| Compound | Space group | System | Functional | Remark | Result |
|---|---|---|---|---|---|
| a shorted capacitor of tetragonal (P4mm) KNbO3 (001) between VN(001) electrodes | - | 16 cation planes thick, ending in NbO2 below and KO above, rock-salt VN strained to fit the film, started as one domain, polarized away from the top interface, planes counted from the interface that the polarization points away from | r2SCAN+rVV10 | not checked against measurements | average Bader charge of the cations in cation plane 13 0.83 e; average Bader charge of the cations in cation plane 14 2.82 e; average Bader charge of the cations in cation plane 15 0.83 e; average Bader charge of the cations in cation plane 16 2.44 e |
| amorphous phase of In-Ga-Zn-O with 2:1:1 cation stoichiometry | - | In atom (bonded to 5 O; 2.82 Å from the defect) at interstitial H (charge -1; as a hydroxyl; nearest metals In at 2.4 Å, Ga at 2.5 Å, In at 2.8 Å, In at 2.8 Å and In at 3.2 Å) | r2SCAN | not checked against measurements; a learned potential made the glass; it may ionize in a larger cell; metals trap two of the electrons, and in HSE06 such forms are almost never as stable as charge +1; includes a lasting rearrangement of the glass; without the cell's charged background, about 0.2 eV higher per unit of positive charge; with the core hole its sign may differ | In 1s XPS binding energy shift (initial-state approximation) referenced to the mean of all In sites in the defect-free film 0.30 eV; defect-induced initial-state shift in the In 1s binding energy of the same atom 0.08 eV |
| gaseous GeMe2Br2 | - | name: dibromodimethylgermane | binary-encounter-Bethe (BEB) theory on Hartree-Fock orbitals with an ωB97M-V threshold | not checked against measurements | total electron-impact ionization cross section at 12 eV 0.608 Å² |
| e + Mn(NH2)(CO)3 → NH2 + Mn(CO)3+ + 2e (dissociative ionization, gas phase) | - | - | B2GP-PLYP-D3(BJ)//ωB97X-D3(BJ) | not checked against measurements | thermochemical threshold at 0 K 10.74 eV |
| C_O with added H near the a-HfO2/a-InGaZn4O7 interface | - | at a depth of 0.2 Å in amorphous HfO2 from interface 1 | r2SCAN | one site in one model; includes a wider rearrangement of the stack; an unsure charge correction; its depth differs with its charge; the passivant doesn't stay bonded at the defect; not checked against measurements | passivation energy with respect to molecular H2 for EF at midgap of amorphous InGaZn4O7 (exothermic < 0) -0.86 eV |
| amorphous In-Ga oxide (In:Ga = 1:5) | - | Ga atom (bonded to 4 O; 3.37 Å from the defect) at an O vacancy (charge +2; the missing O was bonded to 3 Ga; nearest metals Ga at 2.2 Å, Ga at 2.3 Å, Ga at 2.3 Å, Ga at 3.4 Å and In at 3.4 Å) | r2SCAN | such values missed their lab check; a learned potential made the glass | C_Q (e²qQ/h) of ⁷¹Ga -11.4 MHz; quadrupole asymmetry parameter η 0.14 |
| amorphous HfO2 with 6.7 OH per nm² | - | surface Hf atom (bonded to 6 O, and to Cl of the adsorbate; 1.3 Å below the adsorbate-free surface's top heavy atom) beside reacted GeCl4 (split into Cl3Ge (on O) and Cl (on Hf)), coverage 0.84 per nm² | PBEsol ΔSCF on r2SCAN+rVV10 geometries | its lab check passed, but had no case like this; one small patch, and a learned potential made the glass; other products may be lower; less sure for a transition metal in a compound | Hf 4f7/2 relative binding energy (substrate line set to zero) 0.80 eV |
| elementary step (CH3)2NNH2* + * → CH3N(CH2)NH2* + H* on Ni(111) | - | - | RPBE//rev-vdW-DF2 | - | activation energy from the adsorbed reactant 0.79 eV; energy of the activated complex relative to the reactant in the gas phase 0.62 eV |
| clean silicon (111) surface with its 2×2 adatom–rest-atom reconstruction | - | C atom (bonded to 2 C and O) of intact adsorbed acetylacetone (enol), 0.65 nm⁻² coverage | HSE06 ΔSCF on r2SCAN+rVV10 geometries | not checked against measurements; the real surface's full reconstruction is left out; at best metastable, as a reacted form is lower; less sure, as electrons probably drifted into a level that the hole pulls down | ΔEb(C 1s) relative to the C site in an isolated Hacac molecule bonded to O and 2 C (non-H neighbors at 1.31, 1.38 and 1.49 Å) -2.26 eV |
| gaseous ZrMe4 | - | name: tetramethylzirconium | binary-encounter-Bethe (BEB) theory on G0W0 levels//ωB97X-D3(BJ) | not checked against measurements | peak electron-impact TICS 19.2 Å²; electron kinetic energy at the ionisation cross-section peak (E_peak) 68 eV |
| P42/nmc-phase HfO2 whose cation sites are 6.25% Lu and whose O sites are 1.56% vacant, the vacancies compensating the dopant | - | epitaxially strained to the (111) plane of the polar phase at 0% biaxial strain, in its own lowest-energy orientation, single Hf30Lu2O63 SQS | PBEsol | the same calculation in r2SCAN+rVV10 missed its lab check; the tetragonal cell is distorted, and is tetragonal only on average | orientationally averaged static dielectric constant, clamped cell 47.1; clamped out-of-plane static dielectric constant, with the fourfold axis tilted about 55° from the normal 40.4; smallest principal value of εr^S (static) 19.9; ε2^S (static, ε1^S ≤ ε2^S ≤ ε3^S, principal values) 46.6; maximum principal static dielectric constant, strain-clamped 74.8 |
| gallium arsenide | - | substitutional Tc impurity at the Ga site, total magnetic moment 1 μB for q = +1 and 0 μB for q = 0 | HSE06 | - | (1+/0) donor level above the valence band 0.13 eV; (1+/0) donor level below the conduction band 1.22 eV |
| reconstructed bare β-Si3N4(0001) | - | one impact of a neutral 25 eV H atom, at normal incidence, aim 0.1 Å from the highest Si, passing 0.10 Å from Si 0.6 Å beneath the top and 1.66 Å from N at the top, slab at T = 0 K | r2SCAN molecular dynamics | the pseudopotentials make the closest collision's repulsion too low; one trajectory, not a mean | kinetic energy of all atoms neither sputtered nor reflected at the end of the run (75 fs) 1.16 eV; change in potential energy ΔU at the end of the trajectory, t = 75 fs 1.33 eV; energy transferred to the surrounding solid, modelled by damping, over the full 75 fs trajectory 0.35 eV |
| wurtzite-type Al0.67Sc0.33N(0001) capacitor with Ti-terminated TiN(111) electrodes at zero bias | - | 8 cation planes thick, ordered alloy with zigzag chains of the rarer cation, rock-salt TiN strained to fit the film, abrupt single-domain model, polarized from bottom to top, with one N vacancy in the outermost layer at the top interface, one per 55 Å², neutral cell | PBEsol on r2SCAN+rVV10 geometries | not checked against measurements; the electrode is strained by up to 5.6% | vacancy formation energy E_f (N2 reference at 0 K, no correction) 2.92 eV |
| nitrided SiO2 on the (0001) and (000-1) faces of 4H-SiC | - | N atom (bonded to 1 H at 1.03 Å and 3 Si at 1.91 to 1.95 Å; bonded to the added H; 0.8 Å into the 4H-SiC from the interface at the C face (000-1) of 4H-SiC) at interstitial H (charge +1; 0.2 Å into the amorphous SiO2 from the interface at the C face (000-1) of 4H-SiC) in a stack | r2SCAN ΔSCF on HSE06 geometries | atoms' shifts narrowly missed their lab check; one small model of the interface | N 1s core-electron binding energy (CEBE) from the 4H-SiC VBM, with one-line calibration to experiment 399.41 eV |
| a free-standing (001) film of 6 cation layers cut from polar orthorhombic (Pca21) Hf0.5Zr0.5O2 | - | polar axis c, Hf and Zr in alternate planes, 1×2 cell, with 2 × (OH⁻ added on the positive face and H⁺ added on the negative face), doped with 2 In for Hf and 1 O vacancy per 53 Å² cell, dopants in the outermost cation layer at the polarization's negative face | LDA on r2SCAN+rVV10 geometries | not checked against measurements; includes a lasting rearrangement of the host; sensitive to the arrangement of H | change in vacuum-level offset upon doping (positive-polarization face minus negative-polarization face) -0.08 eV |
| 4H-silicon carbide | P63mc | B_{Si}–F_{i}, 4H polytype, charge -1, spin 1/2, on the quasi-cubic site of Si, about C1 symmetry, nucleus: C with 3 Si at 1.80 to 1.83 Å and 1 F at 1.90 Å, with the most spin | HSE06 | this charge is never the stable one | ¹³C hyperfine tensor eigenvalue with the smallest absolute value 12.2 MHz; intermediate-magnitude principal value of the ¹³C hyperfine tensor 12.3 MHz; A(¹³C) principal value (largest in magnitude) 186 MHz; core-polarization contribution to the ¹³C isotropic hyperfine coupling constant -66.3 MHz |
| α-cristobalite SiO2(101) with a single-silanol density of 4.9 nm⁻² | - | band of the umbrella of CH3 bonded to Si (3 modes per cell) at the reacting site before the step O-SiMe3* + BCl3 → O-BCl2* + SiMe3Cl (earlier: SiMe3(NMe2) binds at O-H and loses NMe2 as HNMe2), cell area 1.6 nm² | r2SCAN+rVV10 | such values missed their lab check in r2SCAN+rVV10 | harmonic freq. (intensity-weighted avg.) 1272 cm-1; harmonic frequency ω of the deuterated analog (D for H) 1013 cm-1 |
| the reaction SiH2Cl2* → SiH2Cl* + Cl* on Ni-terminated δ-Ni2Si(100) (axes b < a < c) precovered with 5.7 CO per nm² | - | 1.05 nm² cell | harmonic transition-state theory on optB88-vdW//rev-vdW-DF2 | the same calculation in rev-vdW-DF2 missed its lab check on clean surfaces' barriers; the barrier may be too high, as the path starts above the reactants' lowest state; the saddle has no imaginary mode on a rigid slab; the layer rearranges into a higher form than its reference, and a lower one may exist; the barrier may be too low, as DFT didn't follow the whole path | log10 of the reactive sticking coefficient at 300 °C, neglecting site blocking by the layer -1.7 |
| amorphous Si2N2O slab with 1.7 NH2, 3.4 OH and 3.4 NH per square nanometre, after adsorbing 6.8 HCl per square nanometre | - | 1.18 nm² surface cell | r2SCAN+rVV10 | a rebuilt layer, which a real surface needn't reach; from a provisional projection; one patch of a glass that a learned potential made; the starting surface has a lower form | pre-modification mean ICOHP of the back bonds to Si that survive, at surface N that becomes bonded to 1 added H -7.95 eV; bond-averaged ICOHP for intact back bonds from surface N with 1 added H to neighboring Si, after modification -8.38 eV |
| Hf0.25Zr0.75O2:Al (Pca2₁, 12.5% cation-site substitution, 3.12% of O sites vacant for charge balance) | - | at zero stress, single quasirandom Zr21Hf7Al4O62 supercell without domain walls, tensor axes: 1 long axis, 3 along P (P = 0 in fluorite) | r2SCAN+rVV10 | a more distorted form of the stress-free polar phase is lower | clamped-ion elastic constant C33 433 GPa |
| borophosphosilicate glass with three B and two P to 14 Si (modelled as Si28B6P4O75) | - | reaction Si-O + CH3OH → Si-OCH3 + H-O of one molecule with one Si-O bond, at the bond with the lowest transition state found | PBE0-D3(BJ) on r2SCAN+rVV10 geometries | barely checked against measurements; the glass is a bond-switching model; probably about 0.2 eV too low, to judge by coupled cluster on molecules; a higher saddle may lie on the way | reaction barrier measured from the molecule's most stable state beside the bond 0.65 eV |
| gas-phase ligand exchange Ti(N(CH3)2)3Cp + AlH3 → TiH(N(CH3)2)3 + AlH2Cp | - | - | PW6B95-D3(BJ)//ωB97X-D3(BJ) | not checked against measurements | enthalpy change of the reaction at 298 K 60.0 kJ mol⁻¹ |
| antipolar orthorhombic (Pbca) ZrO2 with Ga on 6.25% of the cation sites and compensating vacancies on 1.56% of the O sites | - | clamped to the polar phase's (001) plane at -2% biaxial strain, in its own lowest orientation, one quasi-random Zr30Ga2O63 cell | PBEsol | not checked against measurements | shortest pseudocubic lattice parameter 4.940 angstrom; intermediate edge length of the pseudocubic cell 5.142 angstrom; maximum pseudocubic lattice parameter 5.236 angstrom |